First-principles data

At the DFT-PBEsol level, Pt₈Ni₂ZnHg (#139) shows a bulk modulus of 241 GPa. At the SevenNet-l3i5 (machine-learned potential) level, Ti5NbN6 (P-3m1) shows a bulk modulus of 283 GPa. At the DFT-PBEsol level, LiBaP (#129) (at the lattice parameters of LiBaAs) shows a calculated smallest valence-to-conduction band gap at the same k-point of 0.293 eV. At the PET-OMAD-S (machine-learned potential) level, YSc₂InN₄ (#139) (remark: without LO-TO splitting) shows a top zone-centre optical mode of 546 cm⁻¹. According to rSCAN, PbSn4Se5 (R-3m) (remark: doubtful: it includes the strain energy of another functional's geometry) has an E_form of -0.46 eV per atom. According to HISS, Ag₄SrSb₂ (#166) has a density of states N(E) averaged over approximately E_F ± 0.2 eV of 0.076 states/eV per atom. At the mBEEF level, HfSn₃Zr₄O₂ (#69) shows an E_form of -1.01 eV per atom. At the DFT (r2SCAN) level, Sn₄Ge₇C (#156) shows a bulk modulus of 59 GPa.